{"formula": "amorphous oxide of Ga and Zn in the atomic ratio 1:2", "case": "Zn atom (neighbours O at 2.01, 2.03 and 2.15 Å; nearest metal Zn at 2.90 Å; 1.8 Å from the defect) with the most spin in its sphere at an O vacancy (charge +1; the missing O was bonded to 4 Zn; nearest metals Zn at 1.8 Å, Zn at 2.4 Å, Zn at 2.5 Å, Zn at 2.5 Å and Ga at 3.2 Å)", "xc": "HSE06 on r2SCAN geometries", "remark": "a learned potential made the glass; this form is never the stable one in HSE06", "spin-up minus spin-down s-electron count in the atomic PAW sphere [electrons]": 0.124, "on-site p spin magnetisation within the PAW radius [electrons]": 0.050, "d spin density integrated over the atom's PAW sphere [electrons]": 0.000}
{"formula": "hexagonal Co", "sg": "No. 194", "case": "(0001) cleavage through a layer of interstitial H, 38.25 H per nm² or 2 per primitive cell of the plane, neutral cell, cut between atomic planes 1.98 Å apart", "xc": "GGA-PBEsol", "maximum local magnetic moment at large rigid separation [μ_B]": 1.65}
{"formula": "[SiF4(OH)]⁻ anion in water", "case": "trigonal bipyramidal, singlet", "xc": "B3LYP-D4/C-PCM with no outer waters", "O–H distance for the bond involving the most positive hydrogen atom [Å]": 0.968, "ZPVE [kJ mol⁻¹]": 66.9, "silicon coordination number (CN)": 5}
{"formula": "electron-attachment-induced cleavage of vapor-phase SiH2Br2 into neutral SiHBr2 and the atomic hydrogen anion", "xc": "PBE0-D3(BJ)//ωB97X-D3(BJ)", "remark": "not checked against measurements", "0 K thermochemical limit for the reaction [eV]": 3.00}
{"formula": "clean Si(001)-2×1 with −1.5% in-plane biaxial strain", "case": "reaction SiHCl3(g) → SiHCl2* + Cl* (dissociative adsorption; the two halves go to the two atoms of one dimer) at whichever two nearby dimer atoms give the lowest path (bare Si and bare Si), 2.29 nm² cell", "xc": "HSE06-D3(BJ)//r2SCAN+rVV10", "remark": "r2SCAN+rVV10 missed its lab check on barriers", "Ea (relative to the adsorbed state) [eV]": 0.12, "apparent barrier referenced to separated reactants [eV]": -0.44, "reverse activation barrier Ea(rev) [eV]": 2.21, "energetic span δE, max(Ej − Ei) with state j after state i [eV]": 0.12}
{"formula": "α-cristobalite SiO2(101) surface with 4.9 single silanol groups per nm²", "case": "band of the Si-O stretch of OH bonded to Si (mixed with the bend of OH bonded to Si; motion of the slab's own bonds; the lower in wavenumber of 2 such; one mode per cell) at the reacting site after the step Hf-O-H* + ZrCl4 → Hf-O-ZrCl3* + HCl (earlier: HfCl4 binds at O-H and loses Cl as HCl, then H2O replaces the grafted group's Cl with OH, releasing HCl (three times)), 1.6 nm² cell", "xc": "GGA-PBEsol", "remark": "the product may have lower forms", "d_avg of the bonds involved in the stretching mode [Å]": 1.632}
{"formula": "the first transition state in the aqueous cleavage of the Si-H bond of SiH-H on an edge of a ten-atom cage cut from silicon and capped with H, as on a (100) face (a cluster model of silicon) by OH⁻", "case": "3 further explicit waters, etchant at 1 mol/L, associative path; at this point: Si-O forms", "xc": "ωB97M-V/SMD//B3LYP-D4", "Si-H WBO (bond to leaving group)": 0.84, "central Si atomic charge (IAO) [e]": 0.33, "q_IAO(leaving H) [e]": -0.22, "Si-O Wiberg bond order (forming bond)": 0.16}
{"formula": "elemental Cu in bulk form", "sg": "Fm-3m", "case": "etch reaction Cu(s) + 2 HCl(g) + N2H4(g) → CuCl2(N2H4)(g) + H2(g)", "xc": "r2SCAN+rVV10", "ΔE_rxn per atom removed (overall reaction) [eV]": -0.02}
{"formula": "the gas-phase insertion SiH2Cl2 + SiCl2 → SiHCl2SiHCl2", "xc": "ωB97X-D3(BJ)", "silicon–hydrogen distance across the broken bond in the product [Å]": 3.21, "Si-H Mayer BO (cleaved bond, product)": 0.00, "Si-Si distance (new bond in the product) [Å]": 2.32, "Si-Si Mayer bond order (new bond in the product)": 0.90, "length of the new silicon–hydrogen bond in the reaction product [Å]": 1.48, "product Mayer bond order for the newly created Si–H bond": 0.94}
{"formula": "monoclinic InGaZnO4", "sg": "No. 10", "case": "In-site vacancy, Ga and Zn ordered in rows, charge -1, spin 1, on the In site with 6 O at a mean 2.19 Å, about C2h symmetry, nucleus: In with 6 O at 2.12 to 2.28 Å, 3.98 Å from the atom with the most spin, mean of 2 alike", "xc": "HSE06", "remark": "this charge is never the stable one; the isotropic part lacks core polarization", "smallest-magnitude principal value of the ¹¹⁵In hyperfine tensor [MHz]": -2.75, "intermediate-magnitude principal value of the ¹¹⁵In hyperfine tensor [MHz]": -2.89, "principal ¹¹⁵In hyperfine coupling constant of largest magnitude [MHz]": -3.22}
{"formula": "H at an interstitial site in amorphous Ga-Zn oxide (Ga:Zn = 2:1 at. ratio)", "case": "168-atom sample no. 7", "xc": "HISS + transition-state theory with r2SCAN prefactors", "remark": "a learned potential made the glass; the activation energy is too high, to judge by measurements", "Ea of defect diffusion in charge state +1, 100–400 °C [eV]": 1.29, "base-10 logarithm of the diffusivity prefactor D0 in cm²/s in the +1 charge state, 100–400 °C": -1.6}
{"formula": "the aqueous cleavage of the Sn-O bond of Sn(OH)3-OGa(OH)2(H2O) (a cluster model of an oxide of In, Ga, Zn or Sn, such as IGZO or ITO) by water", "case": "3 further explicit waters, in pure water, hydrolysis", "xc": "ωB97M-V/C-PCM//B3LYP-D4", "remark": "this method missed its lab check; the change with temperature is unreliable; the metal has fewer neighbors than in many solids, so may react far more easily than its film; the metal may hold too few waters; ωB97M-V's barriers on metals are below measured ones; forms with a further bridge, which can be much lower, were left out", "log10 of the Eyring rate constant per bond (s⁻¹) in pure water at 80 °C": 6.3, "log10 of the Eyring rate constant per bond (s⁻¹) in pure water at 160 °C": 7.4}
{"formula": "cubic NbC", "sg": "No. 225", "case": "(211) surface, 15.6 Å slab, relaxed in the 1×1 cell, a cut that shares one atomic plane's atoms between the two sides, with C outermost on one side and Nb on the other, on the side cut with C outermost, for the C atom 1.29 Å below the outermost atom", "xc": "r²SCAN", "remark": "may depend on the slab's thickness; r2SCAN probably overstates the clean faces' magnetism", "outward relaxation relative to the bulk-terminated position [Å]": 0.18, "in-plane shift Δr∥ from the bulk lattice site [Å]": 0.17, "q_Bader [e]": -1.68, "minimum C-Nb distance [Å]": 2.135}
{"formula": "bare bixbyite In2O3(111)", "case": "Cl atom (bonded to 3 In of the surface) of the adsorbed product of the step MoO2Cl2 → MoO2Cl* + Cl*, coverage 0.56 per nm²", "xc": "PBEsol ΔSCF on r2SCAN+rVV10 geometries", "remark": "its lab check passed, but had no case like this; the product may have lower forms", "BE(Cl 2p3/2) relative to E_vac of the surface prior to adsorption (single-line experimental calibration) [eV]": 204.51}
{"formula": "GaAs (space group F-43m) doped with Mg to 1.4×10²¹ cm⁻³ (6.25% substitution of Ga)", "case": "periodic array of neutral dopants, at the undoped r2SCAN lattice, no spin-orbit coupling", "xc": "TASK on r2SCAN geometries", "remark": "not checked against measurements", "ratio of free-hole concentration to dopant concentration": 1}
{"formula": "splitting of CHNH2* into co-products NH2* and CH* on the (110) face of molybdenum", "xc": "rev-vdW-DF2", "remark": "not checked against measurements", "reaction energy for separately adsorbed reactants and products [eV]": -1.33}
{"formula": "amorphous In-Ga-Zn oxide (In:Ga:Zn = 1:3:6)", "case": "Zn atom (bonded to 4 O at 1.85 to 2.13 Å), defect-free, quenched sample 3", "xc": "r2SCAN with semicore states", "remark": "such values missed their lab check; a learned potential made the glass; the sign means little, as η is near 1", "⁶⁷Zn NQCC (C_Q) [MHz]": 31.5}
{"formula": "rutile TiO2 with 1 Ti replaced by Sn in a supercell of 8 formula units", "case": "(110) film at 0% biaxial strain, space group C2/m, the ideal rutile cell's axes a ≤ b", "xc": "LDA", "remark": "the same calculation in PBEsol on the r2SCAN+rVV10 structure missed its lab check", "electronic dielectric constant along a": 6.88, "ε∞ along b": 6.88, "optical permittivity ε∞ along c": 8.11}
{"formula": "clean (0001) facet of Ru", "case": "reaction Ru(chd)(CO)3 → C9H7O3Ru* + H* (by C-H scission; Ru(chd)(CO)3 = tricarbonyl(1,3-cyclohexadiene)ruthenium) at a full inhibitor layer of trimethoxy(propyl)silane (bound by Si(nPr)(OMe)3 → SiC6H15O3* + ½ H2; 1.9 per nm²), 1.57 nm² cell, gas at 10 Pa", "xc": "transition-state theory on optB88-vdW//r2SCAN+rVV10", "remark": "not checked against measurements; an unconfirmed saddle; the inhibitors move aside, over an unknown barrier; with estimated vibrations", "base-10 logarithm of the unimolecular rate constant from the adsorbed state in s⁻¹ at 250 °C": -4.9}
{"formula": "Be,O-codoped wurtzite AlN with 8.33% of the cation sites occupied by Be and 8.33% of the anion sites by O", "case": "stress-free, one quasi-random Al44Be4N44O4 cell", "xc": "r2SCAN+rVV10", "c-axis longitudinal acoustic velocity with piezoelectric stiffening [km s⁻¹]": 11.19}
{"formula": "bare m-HfO2(-111) surface", "case": "B atom (in B2H6; bonded to 3 H, and to O of the surface) of reacted B2H6 (rearranged), coverage 0.76 per nm²", "xc": "HSE06 ΔSCF on r2SCAN+rVV10 geometries", "remark": "not checked against measurements; other products may be lower", "B 1s binding energy shift relative to B bonded to 4 H and B in gas-phase B2H6 [eV]": -1.00}
{"formula": "orthorhombic (oIII, Pca2_1) Hf0.5Zr0.5O2 with 1.56% of its oxygen sites left vacant without charge compensation", "case": "(001) film at -2% biaxial strain, one quasi-random Hf16Zr16O63 cell, single domain, axis 1 the long one and 3 along the polarization as counted from fluorite", "xc": "r2SCAN+rVV10", "clamped-ion e33 [C m⁻²]": 0.69, "piezoelectric tensor component e33, internal-displacement contribution [C m⁻²]": -1.78, "clamped-ion component C33 of the elastic tensor [GPa]": 446}
{"formula": "polar orthorhombic (Pca21) HfO2 with Eu on 12.5% of the cation sites and compensating vacancies on 3.12% of the O sites", "case": "stress-free, one quasi-random Hf28Eu4O62 cell, single domain, axis 1 the long one and 3 along the polarization as counted from fluorite", "xc": "GGA-PBEsol", "remark": "not checked against measurements", "e33 [C m⁻²]": -0.75, "e31 [C m⁻²]": -0.15, "e32 [C m⁻²]": -1.03, "e15 [C m⁻²]": 0.24, "e24 [C m⁻²]": 0.69}
{"formula": "boron–mercury neutral-atom pair in isolation", "case": "lowest electronic state found, positive if the Hg end is positive", "xc": "scalar-relativistic r2SCAN", "dipole moment function μ(R) at R = 1.1 Å [D]": 0.42, "dipole moment function μ(R) at R = 1.2 Å [D]": 0.81, "dipole moment function μ(R) at R = 1.3 Å [D]": 1.12, "dipole moment function μ(R) at R = 1.4 Å [D]": 1.35, "dipole moment function μ(R) at R = 1.5 Å [D]": 1.52, "dipole moment function μ(R) at R = 1.6 Å [D]": 1.62}
{"formula": "the gas-phase dissociation HfF(NMe2)⁻ → Hf(NMe2) + F⁻", "xc": "ωB97M-V//ωB97X-D3(BJ)", "remark": "not checked against measurements", "reaction energy for dissociation at 0 K [eV]": 3.80}
{"formula": "La vacancy on the Si-terminated (112) surface of ThSi2-type LaSi2", "case": "ideal cut, lowest-energy termination", "xc": "PBEsol + transition-state theory with r2SCAN vibrations", "remark": "the same calculation in r2SCAN missed its lab check on pure metals' adatoms; a lower path may exist; this ideal face wouldn't be stable in equilibrium", "log10 of the in-plane defect diffusivity perpendicular to [-110] in cm²/s at 300 °C": -19.2, "log10 of the surface-layer thickness–diffusivity product for mass transport (δD, cm^3 s^-1), 100 °C, across [-110], at exact stoichiometry": -43.9, "log10 of the surface-layer thickness–diffusivity product for mass transport (δD, cm^3 s^-1), 300 °C, across [-110], at exact stoichiometry": -32.2, "log10 of the surface-layer thickness–diffusivity product for mass transport (δD, cm^3 s^-1), 400 °C, across [-110], at exact stoichiometry": -29.0}
{"formula": "the asymmetric 113° grain boundary (-1 0 2)/(0 2 -1) in MnP-type NiSi", "xc": "r²SCAN", "maximum interstitial hole radius, hole centre to nearest atom centre [Å]": 2.19}
{"formula": "GaN", "case": "interstitial W, net spin 1 μB at charge +5 and 0 μB at charge +4", "xc": "HISS", "remark": "an unsure charge correction; such barriers missed their lab check, and real ones can be far lower", "Marcus barrier for conduction-band electron capture by the +5 charge state [eV]": 2.39, "classical hole trapping barrier from configuration-coordinate potential energy curves, defect charge +4 before capture [eV]": 0.00, "hole capture barrier from Marcus theory (initial charge state +4) [eV]": 0.00}
{"formula": "seventh transition state in the aqueous cleavage of the Si-N bond of Si(NH2)3-NH2 (a cluster model of silicon nitride) by water (helped by H2PO4⁻)", "case": "3 further explicit waters, etchant at 1 mol/L, associative path; at this point: Si-N breaks", "xc": "B3LYP-D4/C-PCM", "interatomic distance r(Si-N) for the bond to the departing group [Å]": 3.086, "imaginary frequency (absolute value) [cm⁻¹]": 86}
{"formula": "amorphous In-Ga-Zn oxide (In:Ga:Zn = 2:3:1)", "case": "12 Zn atoms, defect-free, quenched sample 2", "xc": "r²SCAN", "remark": "not checked against measurements; a learned potential made the glass", "site-to-site standard deviation of the initial-state zinc 1s core-level shift [eV]": 0.24, "most negative deviation of the initial-state zinc 1s binding energy from its mean [eV]": -0.33, "maximum ΔEB(Zn 1s) (initial-state, relative to the atoms' mean) [eV]": 0.54}
{"formula": "clean (110) facet of W", "case": "reaction Ta(NMe2)5 → Ta(NMe2)4* + NMe2* (Ta(NMe2)5 = pentakis(dimethylamido)tantalum) at a full inhibitor layer of acetylacetone (enol) (bound by Hacac → C5H7O2* + ½ H2; 2.7 per nm²), 1.48 nm² cell", "xc": "rev-vdW-DF2//r2SCAN+rVV10", "remark": "not checked against measurements; from a constrained structure, not a true saddle", "transition-state energy referenced to the reactants at infinite separation [eV]": 4.52, "activation energy Ea referenced to the adsorbed state [eV]": 5.18, "transition-state energy difference between the inhibited and uninhibited surfaces (inhibited − uninhibited, each at its best site) [eV]": 6.55}
{"formula": "gas-phase dissociative electron attachment e⁻ + EtCOMe → CH3C(O)CH2⁻ + CH3", "case": "parent molecule: 2-butanone", "xc": "B2GP-PLYP-D3(BJ)//ωB97X-D3(BJ)", "remark": "not checked against measurements", "0 K thermochemical limit for the reaction [eV]": 1.80}